CHC* on Co/Si-terminated CoSi(100) with Si* preadsorbed at 16.2 nm⁻² (1.17 nm² cell) was studied in rev-vdW-DF2 (remark: the surface itself rearranges; the layer rearranges into a lower form than its reference; the layer is metastable), where its net Bader charge of the adsorbate equals -2.76 e, its change in surface work function after adsorption equals 0.15 eV and its highest harmonic wavenumber of the adsorbate equals 2955 cm⁻¹. Within rev-vdW-DF2, Mo(CH3)Cl on the (321) surface of molybdenum is found to have a net Bader charge of the adsorbate of -0.77 e, a work-function difference between the surface with and without the adsorbate, one adsorbate per 1.11 nm² of -0.15 eV and a highest harmonic wavenumber of the adsorbate of 2881 cm⁻¹.